RPBE//rev-vdW-DF2 predicts that the dissociation of adsorbed HCOOH into adsorbed COOH and H on O-precovered Ru(0001) (11.8 O atoms per nm²) (surface cell area 1.02 nm²) (remark: the reactant is unbound in this method, so this means little) has an activation barrier relative to the adsorbed reactant of 1.38 eV. optB88-vdW//rev-vdW-DF2 gives the reaction Mo(acac)2* → Mo(CH3C(O)CC(CH3)O)(acac)* + H* on Mo(110) (acac: acetylacetonate) (remark: the same calculation in rev-vdW-DF2 missed its lab check) an activation barrier relative to the adsorbed reactant of 1.22 eV.